Simulation summary

Compound  System  Method  Remark  Result
S-substituted reconstructed clean monoclinic HfO2(001), with 11.4 S per nm² on O sites  recoil ejection of Hf from the surface, Hf kicked along the outward surface normal, bonded by 2 Hf-O and 5 Hf-S bonds, 1.36 Å beneath the topmost atom, 1.06 nm² supercell, T = 0 K  r2SCAN+rVV10 on r2SCAN geometries  not checked against measurements  energy required to fully detach neutral Hf without re-optimisation of any atomic positions 18.05 eV
initially adsorbate-free Al(111) slab with Cl added at an areal density of 1.2 nm⁻²  recoil ejection of Cl from the surface, outermost Cl atom with 1 Cl-Al bond to the surface, recoil along the outward surface normal, 0.83 nm² cell, 0 K  r2SCAN+rVV10 on r2SCAN geometries  the same calculation in r2SCAN missed its lab check on differences between elements' cohesive energies  energy required to fully detach neutral Cl without re-optimisation of any atomic positions 3.63 eV
Si(111):H (1 H per top Si) + 0.9 HF/nm²  recoil ejection of H from the surface, H atom 0.69 Å below the topmost atom, with 1 H-Si bond to the surface, recoil along the outward surface normal, 1.15 nm² cell, 0 K  r2SCAN+rVV10 on r2SCAN geometries  the same calculation in r2SCAN missed its lab check on differences between elements' cohesive energies  energy required to fully detach neutral H without re-optimisation of any atomic positions 3.48 eV